Computed values

DFT-r2SCAN run on BaAgGe2 in Cmcm finished: electronic DOS at the Fermi energy = 0.27 per eV per atom